Compound & Space group & System & Method & Remark & Result \\
\hline
monoclinic HfO2 & P21/c & defect pair of a Ba substitutional on Hf and a C substitutional on O (BaHf–CO) & DFT-HSE06 & Ba_Hf–C_O(-2) is lower with its parts further apart & metastable transition level ε(2-/3-) measured from the VBM 4.90 eV; metastable transition level ε(2-/3-) measured down from the CBM 0.82 eV \\
rhombohedral LaAlO3 & - & defect pair of a Hf substitutional on Al and a Hf substitutional on Al (HfAl–HfAl) & DFT-HSE06 & - & metastable transition level ε(2+/1+) measured from the VBM 5.21 eV; metastable transition level ε(2+/1+) measured down from the CBM 0.25 eV \\
quartz (SiO2) & P3221 & defect pair of a N substitutional on O and a vacancy on the O sublattice (NO–VO) & DFT-r2SCAN & N_O–v_O(0) is lower with its parts further apart & metastable transition level ε(0/1-) measured from the VBM 2.88 eV \\
baddeleyite (ZrO2) & - & defect pair of a N substitutional on O and a Sr substitutional on Zr (NO–SrZr) & DFT-HSE06 & N_O–Sr_Zr(0) is lower with its parts further apart & metastable transition level ε(1+/0) measured from the VBM 1.96 eV; metastable transition level ε(1+/0) measured down from the CBM 3.33 eV \\